At the DFT (r2SCAN) level, Zr$_{2}$Co$_{2}$BiSb (zirconium cobalt bismuth antimonide) (space group R3m) shows a calculated energy band gap of 1.10 eV.
At the MACE-MPA-0 (machine-learned potential) level, intermetallic PdNi (space group P$\bar{3}$m1) (biaxially strained by -1% in the (0001) plane) shows an energy relative to the unstrained structure of 2.795 meV per atom and a mean in-plane stress (negative in compression) of -3.455 GPa.
At the DFT (PBEsol) level, InGaAlAs3 (space group Fdd2) shows a heat of formation of -0.30 eV/atom.
According to DFT (PBE), VTiGe$_{2}$ (vanadium titanium germanide) (space group Pmmn) (with the lattice vectors of HfTiGe$_{2}$) has an average DOS within approximately ±0.4 eV of the Fermi level of 0.791 states/eV per atom, a spin polarization near E$_{F}$ of 10.11 % and a maximum local spin moment of 0.912 μ_B.